| crystal | space group | system | functional | remark | surface energy [J/m²] |
|---|---|---|---|---|---|
| HfZrNbN₃ (hafnium zirconium niobium nitride) | No. 156 | (11-20)-oriented surface, 4.8 Å thick layer | r2SCAN | doubtful: it includes the strain energy of another functional's geometry | 2.71 |